Crystal	Symmetry	Method	Result	experimental value
BaCoF4	Cc	r2SCAN+U shifted to the HSE06 gap	long-wavelength refractive index 1.55; high-frequency dielectric constant 2.39; n at 589 nm 1.56; birefringence Δn at long wavelengths 0.023; birefringence (λ = 589 nm) 0.024; Abbe number 77	-
Na2UTiO6	R3	r2SCAN shifted to the HSE06 gap	long-wavelength refractive index 2.00; high-frequency dielectric constant 3.99; n at 589 nm 2.05; birefringence Δn at long wavelengths 0.205; birefringence (λ = 589 nm) 0.233; Abbe number 24	-
YCl2	R3m	r2SCAN+rVV10 shifted to the HSE06 gap	long-wavelength refractive index 2.24; high-frequency dielectric constant 5.04; n at 589 nm 2.70; birefringence Δn at long wavelengths 0.462; birefringence (λ = 589 nm) 0.980; direct absorption edge (α = 1 μm⁻¹) 1.79 eV	-
SnNb2O6	C2/c	r2SCAN shifted to the HSE06 gap	long-wavelength refractive index 2.44; high-frequency dielectric constant 5.94; n at 589 nm 2.62; birefringence Δn at long wavelengths 0.221; birefringence (λ = 589 nm) 0.330; direct absorption edge (α = 1 μm⁻¹) 2.63 eV	-
Rb2AsOF5	I4mm	r2SCAN shifted to the HSE06 gap	long-wavelength refractive index 1.46; high-frequency dielectric constant 2.12; n at 589 nm 1.47; birefringence Δn at long wavelengths 0.025; birefringence (λ = 589 nm) 0.026; Abbe number 80	-
stillwellite-type PbBPO5	-	r2SCAN shifted to the HSE06 gap	long-wavelength refractive index 1.83; high-frequency dielectric constant 3.36; n at 589 nm 1.86; birefringence Δn at long wavelengths 0.028; birefringence (λ = 589 nm) 0.030; Abbe number 47	-
ordered Hg0.5Cd0.5S	R3m	r2SCAN+rVV10 shifted to the HSE06 gap	long-wavelength refractive index 2.61; high-frequency dielectric constant 6.80; n at 589 nm 2.67; birefringence Δn at long wavelengths 0.039; birefringence (λ = 589 nm) 0.019; direct absorption edge (α = 1 μm⁻¹) 1.14 eV	-
Ba2GaNpO6	Fm-3m	r2SCAN shifted to the HSE06 gap	long-wavelength refractive index 2.05; high-frequency dielectric constant 4.19; n at 589 nm 2.09; direct absorption edge (α = 1 μm⁻¹) 2.96 eV; calculated E_onset − Eg 0.42 eV; direct absorption edge (α = 10 μm⁻¹) 4.98 eV	-
YTeAt	Pmmn	r2SCAN shifted to the HSE06 gap with spin–orbit coupling	long-wavelength refractive index 2.59; high-frequency dielectric constant 6.72; n at 589 nm 3.08; birefringence Δn at long wavelengths 0.162; birefringence (λ = 589 nm) 0.441; direct absorption edge (α = 1 μm⁻¹) 2.16 eV	-
K2AgVSe4	Fddd	r2SCAN+rVV10 shifted to the HSE06 gap	long-wavelength refractive index 2.46; high-frequency dielectric constant 6.07; n at 589 nm 3.03; birefringence Δn at long wavelengths 0.129; birefringence (λ = 589 nm) 0.183; direct absorption edge (α = 1 μm⁻¹) 2.05 eV	-
NaLiFe2Si4O12	C2	r2SCAN+U shifted to the HSE06 gap	long-wavelength refractive index 1.75; high-frequency dielectric constant 3.05; n at 589 nm 1.78; birefringence Δn at long wavelengths 0.032; birefringence (λ = 589 nm) 0.041; Abbe number 30	-
Cr(Se2O5)(SeO4)	Cc	r2SCAN shifted to the HSE06 gap	long-wavelength refractive index 2.03; high-frequency dielectric constant 4.12; n at 589 nm 2.16; birefringence Δn at long wavelengths 0.192; birefringence (λ = 589 nm) 0.344; direct absorption edge (α = 1 μm⁻¹) 1.90 eV	-
Cs4CaGe3Br12	Im-3m	r2SCAN+rVV10 shifted to the HSE06 gap	long-wavelength refractive index 2.24; high-frequency dielectric constant 5.00; n at 589 nm 2.71; direct absorption edge (α = 1 μm⁻¹) 2.15 eV; calculated E_onset − Eg 0.02 eV; direct absorption edge (α = 10 μm⁻¹) 2.48 eV	-
Sr2GeBr6	P2_1/c	r2SCAN+rVV10 shifted to the HSE06 gap	long-wavelength refractive index 2.04; high-frequency dielectric constant 4.18; n at 589 nm 2.12; birefringence Δn at long wavelengths 0.027; birefringence (λ = 589 nm) 0.031; Abbe number 19	-
CaBO2(OH)	P2_1	r2SCAN shifted to the HSE06 gap	long-wavelength refractive index 1.61; high-frequency dielectric constant 2.59; n at 589 nm 1.62; birefringence Δn at long wavelengths 0.093; birefringence (λ = 589 nm) 0.096; Abbe number 70	CaBO2(OH) (sibirskite, P21/c): refractive index 1.643 (at 589 nm, middle principal value)
AcPaSi2O8	I-4m2	r2SCAN shifted to the HSE06 gap	long-wavelength refractive index 1.90; high-frequency dielectric constant 3.62; n at 589 nm 1.95; birefringence Δn at long wavelengths 0.087; birefringence (λ = 589 nm) 0.093; Abbe number 26	-
CaPb2O2Cl2	C2/m	r2SCAN+rVV10 shifted to the HSE06 gap	long-wavelength refractive index 2.03; high-frequency dielectric constant 4.14; n at 589 nm 2.10; birefringence Δn at long wavelengths 0.069; birefringence (λ = 589 nm) 0.074; Abbe number 21	-
RbLuMo2O8	P-3m1	r2SCAN shifted to the HSE06 gap	long-wavelength refractive index 1.80; high-frequency dielectric constant 3.24; n at 589 nm 1.84; birefringence Δn at long wavelengths 0.038; birefringence (λ = 589 nm) 0.039; Abbe number 30	-
LaAg2PuO2Se2	P4mm	r2SCAN shifted to the HSE06 gap	long-wavelength refractive index 2.57; high-frequency dielectric constant 6.62; n at 589 nm 2.82; birefringence Δn at long wavelengths 0.059; birefringence (λ = 589 nm) 0.045; direct absorption edge (α = 1 μm⁻¹) 2.02 eV	-
SrCa2S3	P-3m1	r2SCAN shifted to the HSE06 gap	long-wavelength refractive index 2.10; high-frequency dielectric constant 4.42; n at 589 nm 2.18; birefringence Δn at long wavelengths 0.001; birefringence (λ = 589 nm) 0.002; Abbe number 20	-
Rb2AuH	Cmcm	r2SCAN+rVV10 shifted to the HSE06 gap	long-wavelength refractive index 2.34; high-frequency dielectric constant 5.47; n at 589 nm 2.51; birefringence Δn at long wavelengths 0.588; birefringence (λ = 589 nm) 0.341; direct absorption edge (α = 1 μm⁻¹) 1.53 eV	-
YS2	P21/c	r2SCAN shifted to the HSE06 gap	long-wavelength refractive index 2.86; high-frequency dielectric constant 8.19; n at 589 nm 3.18; birefringence Δn at long wavelengths 0.461; birefringence (λ = 589 nm) 0.739; direct absorption edge (α = 1 μm⁻¹) 2.74 eV	-
La(OH)2Cl	Pnma	r2SCAN shifted to the HSE06 gap	long-wavelength refractive index 1.80; high-frequency dielectric constant 3.24; n at 589 nm 1.82; birefringence Δn at long wavelengths 0.019; birefringence (λ = 589 nm) 0.020; Abbe number 51	-
ordered In0.25Ga1.75O3	P-1	r2SCAN shifted to the HSE06 gap	long-wavelength refractive index 1.87; high-frequency dielectric constant 3.50; n at 589 nm 1.90; birefringence Δn at long wavelengths 0.031; birefringence (λ = 589 nm) 0.028; Abbe number 39	-
C4H8B8N2	C2/c	r2SCAN+rVV10 shifted to the HSE06 gap	long-wavelength refractive index 1.81; high-frequency dielectric constant 3.26; n at 589 nm 1.84; birefringence Δn at long wavelengths 0.298; birefringence (λ = 589 nm) 0.329; Abbe number 32	-
LiZn4P3	R-3m	r2SCAN shifted to the HSE06 gap	long-wavelength refractive index 3.22; high-frequency dielectric constant 10.3; n at 589 nm 3.78; birefringence Δn at long wavelengths 0.052; birefringence (λ = 589 nm) 0.003; direct absorption edge (α = 1 μm⁻¹) 2.20 eV	-
Ba3ScAs3	P21/c	r2SCAN+rVV10 shifted to the HSE06 gap	long-wavelength refractive index 2.73; high-frequency dielectric constant 7.47; n at 589 nm 3.51; birefringence Δn at long wavelengths 0.101; birefringence (λ = 589 nm) 0.466; direct absorption edge (α = 1 μm⁻¹) 1.97 eV	-
12R-Cs2NaFeF6	-	r2SCAN+U shifted to the HSE06 gap	long-wavelength refractive index 1.52; high-frequency dielectric constant 2.31; n at 589 nm 1.53; birefringence Δn at long wavelengths 0.001; birefringence (λ = 589 nm) 0.001; Abbe number 63	-
PbBiO(PO4)	P-1	r2SCAN shifted to the HSE06 gap	long-wavelength refractive index 2.00; high-frequency dielectric constant 4.02; n at 589 nm 2.05; birefringence Δn at long wavelengths 0.052; birefringence (λ = 589 nm) 0.058; Abbe number 29	-
Cs6PbCl8	R-3	r2SCAN shifted to the HSE06 gap with spin–orbit coupling	long-wavelength refractive index 1.69; high-frequency dielectric constant 2.87; n at 589 nm 1.73; birefringence Δn at long wavelengths 0.004; birefringence (λ = 589 nm) 0.005; Abbe number 29	-
Rb4RuH6	R-3c	r2SCAN shifted to the HSE06 gap	long-wavelength refractive index 1.83; high-frequency dielectric constant 3.34; n at 589 nm 1.94; birefringence Δn at long wavelengths 0.008; birefringence (λ = 589 nm) 0.011; direct absorption edge (α = 1 μm⁻¹) 2.34 eV	-
PrAlO3	R-3c	r2SCAN shifted to the HSE06 gap	long-wavelength refractive index 2.00; high-frequency dielectric constant 4.01; n at 589 nm 2.03; birefringence Δn at long wavelengths 0.022; birefringence (λ = 589 nm) 0.023; Abbe number 49	-